Calculated properties

PBEsol on rescaled r2SCAN geometries predicts that the substitutional-interstitial Cu-N pair (Cu on the Ir site) in Ir (space group Fm-3m) (pair at 1.83 Å in a cell of 108 lattice sites, no bridging host atoms, 3 Ir in the first shell of N) (remark: not checked against measurements) has a binding energy (positive if they attract) of 0.281 eV.